DFT results

## NaY2FeO6 (R-3), +3% [0001] uniaxial strain
mBJ results
effective mass of electrons: 2.85 m_e

## NaAsSe2 (R-3m)
DFT-PBEsol results
effective mass of electrons: 0.14 m_e

## Cs2SnPbCl6 (P4/mmm)
DFT-PBE results
effective mass of electrons: 0.23 m_e

## ordered Ga0.5Al0.5N (Cm)
DFT-r2SCAN results
effective mass of electrons: 0.26 m_e

## GaAlB2P4 (Pmm2)
DFT (LDA) results
effective mass of electrons: 0.36 m_e

## Ca2ZrTiO6 (Pmm2)
DFT-r2SCAN results
remark: doubtful
effective mass of electrons: 1.10 m_e

## TaVMoO8 (Cm), +1% uniaxial strain along [001]
DFT-PBEsol results
effective mass of electrons: 1.14 m_e

## Cs2LiGaH4F2 (C2/m), -1% [001] uniaxial strain
GLLB-SC results
effective mass of electrons: 0.67 m_e

## CdZnSn2O6 (R3)
DFT-PBE results
effective mass of electrons: 0.16 m_e

## ordered ZnS0.5Se0.5 (Cm), (100) plane strained biaxially by +1%
DFT-r2SCAN results
effective mass of electrons: 0.16 m_e

## AsNbO4 (P-1)
DFT-r2SCAN results
remark: doubtful
effective mass of electrons: 1.82 m_e

## YScGaN3 (P3m1), lattice parameters set to YScInN3 values
DFT (LDA) results
effective mass of electrons: 0.40 m_e